Task: estimate the r²SCAN result for an In atom (with a share of the trapped electrons; neighbours O at 2.07, 2.21, 2.31 and 2.58 Å; nearest metal Ga at 2.70 Å; 2.06 Å from the defect) at an O vacancy holding one H (charge -1; as H on metal; the missing O was bonded to 4 In; nearest metals In at 2.1 Å, In at 2.3 Å, In at 2.3 Å, In at 2.6 Å and Ga at 3.1 Å) in amorphous In-Ga oxide (In:Ga = 1:1) (remark: not checked against measurements; a learned potential made the glass; it may ionize in a larger cell; metals trap two of the electrons, and in HSE06 such forms are almost never as stable as charge +1; without the cell's charged background, about 0.2 eV higher per unit of positive charge; with the core hole its sign may differ).
Answer: initial-state In 1s core-level binding energy shift relative to the In average in the defect-free film -0.43 eV and initial-state chemical shift of the In 1s XPS binding energy from the same atom's defect-free value -0.37 eV

Q: What does r²SCAN give for an In atom (neighbours O at 2.16, 2.18, 2.18, 2.20, 2.23 and 2.34 Å; nearest metal Zn at 3.03 Å) in amorphous In-Zn oxide (In:Zn = 1:3) (defect-free, quenched sample 4) (remark: not checked against measurements; a learned potential made the glass)?
A: The initial-state In 1s core-level binding energy shift relative to the In average in the defect-free film is -0.04 eV.

Task: estimate the r²SCAN result for an In atom (bonded to 6 O; 3.60 Å from the defect) at an O vacancy holding two H (charge 0; as two H on metals; the missing O was bonded to 3 In and 1 Ga; nearest metals Ga at 1.9 Å, In at 2.3 Å, In at 2.4 Å, In at 2.8 Å and In at 3.6 Å) in low-density amorphous InGaZnO4 (5.53 g/cm³) (remark: not checked against measurements; a learned potential made the glass; includes a lasting rearrangement of the glass; with the core hole its sign may differ).
Answer: initial-state In 1s core-level binding energy shift relative to the In average in the defect-free film -0.02 eV and initial-state chemical shift of the In 1s XPS binding energy from the same atom's defect-free value 0.09 eV

Task: estimate the r²SCAN result for an In atom (bonded to 4 O; 3.34 Å from the defect) at an O vacancy holding one H (charge +1; as H on metal; the missing O was bonded to 3 In and 1 Zn; nearest metals In at 1.9 Å, In at 2.5 Å, Zn at 2.6 Å, In at 2.7 Å and In at 3.3 Å) in amorphous In-Ga-Zn oxide (In:Ga:Zn = 2:1:1) (remark: not checked against measurements; a learned potential made the glass; includes a lasting rearrangement of the glass; without the cell's charged background, about 0.2 eV higher per unit of positive charge; with the core hole its sign may differ).
Answer: initial-state In 1s core-level binding energy shift relative to the In average in the defect-free film 0.56 eV and initial-state chemical shift of the In 1s XPS binding energy from the same atom's defect-free value 0.11 eV

Task: estimate the r²SCAN result for an In atom (neighbours O at 2.11, 2.11, 2.20, 2.21 and 2.53 Å; H at 1.79 Å; nearest metal Ga at 3.32 Å; 1.79 Å from the defect) at an O vacancy holding one H (charge -1; as H on metal; the missing O was bonded to 3 In; nearest metals In at 1.7 Å, In at 2.1 Å, In at 2.3 Å, Ga at 3.0 Å and Zn at 3.1 Å) in amorphous InGaZnO_x (In/Ga/Zn molar ratio 4/2/3) (remark: not checked against measurements; a learned potential made the glass; it may ionize in a larger cell; metals trap two of the electrons, and in HSE06 such forms are almost never as stable as charge +1; without the cell's charged background, about 0.2 eV higher per unit of positive charge; with the core hole its sign may differ).
Answer: initial-state In 1s core-level binding energy shift relative to the In average in the defect-free film 0.15 eV and initial-state chemical shift of the In 1s XPS binding energy from the same atom's defect-free value 0.24 eV

Q: What does r²SCAN give for an In atom (bonded to 6 O; 3.93 Å from the defect) at an O vacancy (charge 0; the missing O was bonded to 2 In and 1 Ga; nearest metals Ga at 1.6 Å, In at 2.0 Å, In at 2.2 Å, Ga at 3.0 Å and In at 3.5 Å) in amorphous InGaO_x (In/Ga = 3/1) (remark: not checked against measurements; a learned potential made the glass; with the core hole its sign may differ)?
A: The initial-state In 1s core-level binding energy shift relative to the In average in the defect-free film is 0.21 eV and the initial-state chemical shift of the In 1s XPS binding energy from the same atom's defect-free value is 0.04 eV.

Task: estimate the r²SCAN result for an In atom (bonded to 5 O; to 6 O without the defect; 2.61 Å from the defect) at an O vacancy holding two H (charge +2; as one H on metal and a hydroxyl; the missing O was bonded to 4 In and 1 Zn; nearest metals Zn at 2.0 Å, In at 2.3 Å, In at 2.6 Å, In at 2.7 Å and In at 2.8 Å) in amorphous InZnO_x (In/Zn = 5/1) (remark: not checked against measurements; a learned potential made the glass; without the cell's charged background, about 0.2 eV higher per unit of positive charge; with the core hole its sign may differ).
Answer: initial-state In 1s core-level binding energy shift relative to the In average in the defect-free film 0.21 eV and initial-state chemical shift of the In 1s XPS binding energy from the same atom's defect-free value 0.38 eV

Task: estimate the r²SCAN result for an In atom (bonded to 6 O; 3.69 Å from the defect) at an O vacancy (charge +2; the missing O was bonded to 3 In; nearest metals In at 2.2 Å, In at 2.2 Å, In at 2.8 Å, In at 3.3 Å and In at 3.6 Å) in amorphous InZnO_x (In/Zn = 2/1) (remark: not checked against measurements; a learned potential made the glass; includes a lasting rearrangement of the glass; without the cell's charged background, about 0.2 eV higher per unit of positive charge; with the core hole its sign may differ).
Answer: initial-state In 1s core-level binding energy shift relative to the In average in the defect-free film 0.06 eV and initial-state chemical shift of the In 1s XPS binding energy from the same atom's defect-free value 0.24 eV

Q: What does r²SCAN give for an In atom (bonded to 5 O; to 6 O without the defect; 3.02 Å from the defect) at interstitial H (charge -1; as H on metal; nearest metals Zn at 1.8 Å, In at 1.8 Å, In at 2.8 Å, Ga at 2.9 Å and In at 3.0 Å) in amorphous InGaZnO_x (In/Ga/Zn molar ratio 4/1/1) (remark: not checked against measurements; a learned potential made the glass; usually not the lowest form at this charge; without the cell's charged background, about 0.2 eV higher per unit of positive charge; with the core hole its sign may differ)?
A: The initial-state In 1s core-level binding energy shift relative to the In average in the defect-free film is -0.10 eV and the initial-state chemical shift of the In 1s XPS binding energy from the same atom's defect-free value is 0.05 eV.

Q: What does r²SCAN give for an In atom (neighbours O at 2.14, 2.17, 2.25, 2.32 and 2.41 Å; H at 1.81 Å; nearest metal Zn at 3.06 Å; 1.81 Å from the defect) at an O vacancy holding two H (charge 0; as two H on metals; the missing O was bonded to 4 In; nearest metals In at 2.1 Å, In at 2.2 Å, In at 2.2 Å, In at 2.3 Å and Zn at 3.5 Å) in amorphous InZnO_x (In/Zn = 1/1) (remark: not checked against measurements; a learned potential made the glass; with the core hole its sign may differ)?
A: The initial-state In 1s core-level binding energy shift relative to the In average in the defect-free film is 0.11 eV and the initial-state chemical shift of the In 1s XPS binding energy from the same atom's defect-free value is -0.09 eV.

Q: What does r²SCAN give for an In atom (neighbours O at 2.06, 2.09, 2.12, 2.17 and 2.37 Å; nearest metal Zn at 2.86 Å; 3.92 Å from the defect) at an O vacancy (charge +2; the missing O was bonded to 1 In and 2 Ga; nearest metals In at 1.8 Å, Ga at 1.9 Å, Ga at 2.2 Å, Ga at 3.5 Å and Zn at 3.7 Å) in amorphous InGaZnO_x (In/Ga/Zn molar ratio 1/2/1) (remark: not checked against measurements; a learned potential made the glass; includes a lasting rearrangement of the glass; without the cell's charged background, about 0.2 eV higher per unit of positive charge; with the core hole its sign may differ)?
A: The initial-state In 1s core-level binding energy shift relative to the In average in the defect-free film is -0.10 eV and the initial-state chemical shift of the In 1s XPS binding energy from the same atom's defect-free value is -0.21 eV.

Task: estimate the r²SCAN result for an In atom (bonded to 6 O; 3.69 Å from the defect) at interstitial H (charge -1; as H on metal; nearest metals In at 1.7 Å, In at 3.1 Å, In at 3.3 Å, Ga at 3.6 Å and Zn at 3.7 Å) in amorphous InGaZnO_x (In/Ga/Zn molar ratio 3/1/2) (remark: not checked against measurements; a learned potential made the glass; usually not the lowest form at this charge; without the cell's charged background, about 0.2 eV higher per unit of positive charge; with the core hole its sign may differ).
Answer: initial-state In 1s core-level binding energy shift relative to the In average in the defect-free film -0.36 eV and initial-state chemical shift of the In 1s XPS binding energy from the same atom's defect-free value 0.06 eV

Task: estimate the r²SCAN result for an In atom (bonded to 5 O; to 4 O without the defect; 3.98 Å from the defect) at an O vacancy (charge +2; the missing O was bonded to 1 Ga and 3 Zn; nearest metals Ga at 1.8 Å, Zn at 2.0 Å, Zn at 2.2 Å, Zn at 2.7 Å and In at 3.6 Å) in amorphous In-Ga-Zn oxide (In:Ga:Zn = 2:1:2) (remark: not checked against measurements; a learned potential made the glass; without the cell's charged background, about 0.2 eV higher per unit of positive charge; with the core hole its sign may differ).
Answer: initial-state In 1s core-level binding energy shift relative to the In average in the defect-free film 0.21 eV and initial-state chemical shift of the In 1s XPS binding energy from the same atom's defect-free value 0.16 eV

Task: estimate the r²SCAN result for an In atom (with a share of the trapped electrons; neighbours O at 2.08, 2.09, 2.34 and 2.46 Å; nearest metal Ga at 2.62 Å; 2.65 Å from the defect) at interstitial H (charge -1; as a hydroxyl; nearest metals Zn at 2.4 Å, Zn at 2.5 Å, In at 2.6 Å, In at 2.6 Å and In at 2.7 Å) in amorphous InGaZnO_x (In/Ga/Zn molar ratio 2/1/3) (remark: not checked against measurements; a learned potential made the glass; metals trap two of the electrons, and in HSE06 such forms are almost never as stable as charge +1; includes a lasting rearrangement of the glass; without the cell's charged background, about 0.2 eV higher per unit of positive charge; with the core hole its sign may differ).
Answer: initial-state In 1s core-level binding energy shift relative to the In average in the defect-free film 0.51 eV and initial-state chemical shift of the In 1s XPS binding energy from the same atom's defect-free value 0.12 eV

Task: estimate the r²SCAN result for an In atom (with a share of the trapped electrons; neighbours O at 2.09, 2.30 and 2.31 Å; nearest metal Zn at 2.66 Å; 1.48 Å from the defect) at an O vacancy (charge 0; the missing O was bonded to 2 In and 2 Zn; nearest metals In at 1.5 Å, Zn at 1.9 Å, In at 2.6 Å, Zn at 3.0 Å and Zn at 3.0 Å) in amorphous InZnO_x (In/Zn = 1/2) (remark: not checked against measurements; a learned potential made the glass; with the core hole its sign may differ).
Answer: initial-state In 1s core-level binding energy shift relative to the In average in the defect-free film 0.69 eV and initial-state chemical shift of the In 1s XPS binding energy from the same atom's defect-free value 0.46 eV

Q: What does r²SCAN give for an In atom (bonded to 5 O; 3.85 Å from the defect) at an O vacancy (charge 0; the missing O was bonded to 1 In and 3 Zn; nearest metals In at 1.2 Å, Zn at 2.0 Å, Zn at 2.4 Å, Zn at 2.8 Å and Zn at 3.3 Å) in amorphous InGaZnO_x (In/Ga/Zn molar ratio 3/1/1) (remark: not checked against measurements; a learned potential made the glass; with the core hole its sign may differ)?
A: The initial-state In 1s core-level binding energy shift relative to the In average in the defect-free film is -0.23 eV and the initial-state chemical shift of the In 1s XPS binding energy from the same atom's defect-free value is -0.40 eV.

Q: What does r²SCAN give for an In atom (bonded to 4 O; to 5 O without the defect; 3.18 Å from the defect) at an O vacancy holding two H (charge +2; as one H on metal and a hydroxyl; the missing O was bonded to 1 In and 3 Ga; nearest metals Ga at 1.9 Å, Ga at 2.2 Å, Ga at 2.3 Å, In at 2.5 Å and Ga at 3.6 Å) in amorphous InGaO_x (In/Ga = 1/5) (remark: not checked against measurements; a learned potential made the glass; without the cell's charged background, about 0.2 eV higher per unit of positive charge; with the core hole its sign may differ)?
A: The initial-state In 1s core-level binding energy shift relative to the In average in the defect-free film is 0.67 eV and the initial-state chemical shift of the In 1s XPS binding energy from the same atom's defect-free value is 0.25 eV.

Q: What does r²SCAN give for an In atom (bonded to 6 O; 3.87 Å from the defect) at interstitial H (charge -1; as H on metal; nearest metals In at 1.8 Å, Ga at 1.9 Å, Ga at 3.2 Å, In at 3.3 Å and Ga at 3.7 Å) in amorphous In-Ga oxide (In:Ga = 1:2) (remark: not checked against measurements; a learned potential made the glass; usually not the lowest form at this charge; without the cell's charged background, about 0.2 eV higher per unit of positive charge; with the core hole its sign may differ)?
A: The initial-state In 1s core-level binding energy shift relative to the In average in the defect-free film is -0.21 eV and the initial-state chemical shift of the In 1s XPS binding energy from the same atom's defect-free value is 0.00 eV.

Task: estimate the r²SCAN result for an In atom (bonded to 5 O; 3.28 Å from the defect) at interstitial H (charge -1; as H on metal; nearest metals Zn at 1.7 Å, Ga at 1.7 Å, Zn at 2.9 Å, Zn at 3.0 Å and In at 3.3 Å) in amorphous InGaZnO_x (In/Ga/Zn molar ratio 1/1/2) (remark: not checked against measurements; a learned potential made the glass; usually not the lowest form at this charge; includes a lasting rearrangement of the glass; without the cell's charged background, about 0.2 eV higher per unit of positive charge; with the core hole its sign may differ).
Answer: initial-state In 1s core-level binding energy shift relative to the In average in the defect-free film -0.04 eV and initial-state chemical shift of the In 1s XPS binding energy from the same atom's defect-free value -0.31 eV

Q: What does r²SCAN give for an In atom (bonded to 5 O; 3.90 Å from the defect) at an O vacancy holding one H (charge -1; as H on metal; the missing O was bonded to 1 In and 2 Ga; nearest metals Ga at 1.8 Å, Ga at 1.8 Å, In at 2.1 Å, Ga at 3.6 Å and Ga at 3.6 Å) in amorphous InGaZnO_x (In/Ga/Zn molar ratio 2/3/1) (remark: not checked against measurements; a learned potential made the glass; it may ionize in a larger cell; metals trap two of the electrons, and in HSE06 such forms are almost never as stable as charge +1; without the cell's charged background, about 0.2 eV higher per unit of positive charge; with the core hole its sign may differ)?
A: The initial-state In 1s core-level binding energy shift relative to the In average in the defect-free film is 0.10 eV and the initial-state chemical shift of the In 1s XPS binding energy from the same atom's defect-free value is -0.08 eV.

Q: What does r²SCAN give for an In atom (bonded to 4 O; to 5 O without the defect; 2.63 Å from the defect) at an O vacancy (charge 0; the missing O was bonded to 2 In, 1 Ga and 1 Zn; nearest metals Zn at 1.7 Å, Ga at 1.7 Å, In at 2.6 Å, In at 3.0 Å and In at 3.7 Å) in amorphous In-Ga-Zn oxide (In:Ga:Zn = 3:2:1) (remark: not checked against measurements; a learned potential made the glass; with the core hole its sign may differ)?
A: The initial-state In 1s core-level binding energy shift relative to the In average in the defect-free film is 0.56 eV and the initial-state chemical shift of the In 1s XPS binding energy from the same atom's defect-free value is 0.20 eV.

Q: What does r²SCAN give for an In atom (bonded to 5 O; 2.90 Å from the defect) at interstitial H (charge +1; as a hydroxyl; nearest metals Ga at 2.5 Å, Ga at 2.6 Å, In at 2.7 Å, In at 2.8 Å and In at 2.9 Å) in amorphous InGaO_x (In/Ga = 2/1) (remark: not checked against measurements; a learned potential made the glass; without the cell's charged background, about 0.2 eV higher per unit of positive charge; with the core hole its sign may differ)?
A: The initial-state In 1s core-level binding energy shift relative to the In average in the defect-free film is -0.38 eV and the initial-state chemical shift of the In 1s XPS binding energy from the same atom's defect-free value is -0.12 eV.

Q: What does r²SCAN give for an In atom (neighbours O at 2.04, 2.08, 2.12, 2.13 and 2.20 Å; nearest metal Zn at 2.86 Å) in amorphous In-Zn oxide (In:Zn = 1:5) (defect-free, quenched sample 2) (remark: not checked against measurements; a learned potential made the glass)?
A: The initial-state In 1s core-level binding energy shift relative to the In average in the defect-free film is -0.56 eV.

Task: estimate the r²SCAN result for an In atom (with a share of the trapped electrons; neighbours O at 2.07, 2.08 and 2.20 Å; nearest metal Zn at 3.06 Å; 2.7 Å from the defect) at interstitial H (charge -1; as a hydroxyl; nearest metals In at 2.6 Å, In at 2.6 Å, In at 2.6 Å, In at 2.7 Å and In at 3.4 Å) in amorphous InGaZnO_x (In/Ga/Zn molar ratio 10/1/1) (remark: not checked against measurements; a learned potential made the glass; it may ionize in a larger cell; metals trap two of the electrons, and in HSE06 such forms are almost never as stable as charge +1; without the cell's charged background, about 0.2 eV higher per unit of positive charge; with the core hole its sign may differ).
Answer: initial-state In 1s core-level binding energy shift relative to the In average in the defect-free film 0.49 eV and initial-state chemical shift of the In 1s XPS binding energy from the same atom's defect-free value 0.10 eV